optB88-vdW//rev-vdW-DF2 predicts that dissociation of adsorbed NCCN into 2 adsorbed CN on Ru(0001) (remark: not checked against measurements) has a reaction energy (each species adsorbed separately) of -1.12 eV.

optB88-vdW//rev-vdW-DF2 gives CH2(ads) → CH(ads) + H(ads) on the Mo(110) surface (remark: not checked against measurements) a reaction energy (each species adsorbed separately) of -0.77 eV.